Computed values

With r2SCAN, we obtain for cubic copper tantalum telluride [P-43m, cubic] a heat of formation of -0.33 eV/atom. Calculations on tetragonal SrAl2ThO6 [P4/mmm, tetragonal] with r2SCAN yield a heat of formation of -3.54 eV/atom. Calculations on triclinic Na3InO3 [P-1, triclinic] with HSE06 yield a heat of formation of -1.39 eV/atom. Calculations on rhombohedral Ca2Tl3InN [R3m, rhombohedral] with r2SCAN yield a heat of formation of -0.45 eV/atom. With r2SCAN, we obtain for hexagonal Rb3GdSc2O6 [P6_3/mcm, hexagonal] a heat of formation of -2.89 eV/atom. With r2SCAN+D4, we obtain for triclinic BPO4NH3 [P1, triclinic] a heat of formation of -1.69 eV/atom. With HSE06, we obtain for tetragonal Ca17PbO18 [P4/mmm, tetragonal] a heat of formation of -2.87 eV/atom. Calculations on rhombohedral Zr19O4N17 [R3m, rhombohedral] with r2SCAN yield a heat of formation of -2.15 eV/atom.